Simulation summary

According to PBEsol on r2SCAN+rVV10 geometries, a free-standing ZrO2 slab (parent phase: polar orthorhombic Pca21, orientation: (001), cation layers: 6) (polarization axis c, +1.5% applied biaxial strain, 1 OH⁻ bound to the positively poled surface and as many H⁺ to the negatively poled one per 27 Å² cell) (remark: not checked against measurements) has a surface energy σ (mean of both faces, relative to the equally strained crystal and free H2O at 0 K) of 1.14 J m⁻², an energy relative to the bulk monoclinic (P21/c) phase without strain and free H2O at 0 K of 403.3 meV per cation and an energy of the equally strained parent crystal relative to the unstrained bulk monoclinic (P21/c) phase of 78.6 meV per cation.
According to r2SCAN+rVV10, free-standing α-Al2O3 in the corundum structure (R-3c, (11-20) slab, thickness = 6 cation layers) (Miller indices referred to a 4.8 × 4.8 × 13.0 Å cell, 2 HF adsorbed per 36 Å² surface cell on each side) (remark: not checked against measurements) has a surface energy σ (mean of both faces, relative to the crystal and free HF at 0 K) of 0.07 J m⁻², a total energy referenced to the bulk alpha phase (corundum structure, R-3c) and isolated HF molecules (T = 0 K) of 12.5 meV per cation and an E_ads per HF on the clean slab (negative if exothermic) of -2.735 eV.
At the one-shot HSE06 on r2SCAN+rVV10 orbitals and geometries level, a vacuum-separated Hf0.5Zr0.5O2 (110) slab containing 6 cation layers and constructed from the monoclinic structure (space group P21/c) (clean surfaces, Hf and Zr occupying alternate lattice planes) (remark: not checked against measurements) shows a surface energy σ (mean of both faces) of 1.43 J m⁻², an energy measured from that of the bulk P21/c monoclinic structure of 569.4 meV per cation and a bulk energy difference ΔE, parent phase minus monoclinic (P21/c) phase of 0.1 meV per cation.
At the r2SCAN on r2SCAN+rVV10 geometries level, a vacuum-separated HfO2 (110) slab containing 12 cation planes and constructed from the cubic structure (space group Fm-3m) (symmetry-restricted, without adsorbates) (remark: not checked against measurements; keeps its phase only while its symmetry is held) shows a surface energy σ (mean of both faces) of 1.64 J m⁻², an energy measured from that of the bulk P21/c monoclinic structure of 539.5 meV per cation and a vacuum-level difference ΔE_vac between the two sides (absolute value) of 0.00 eV.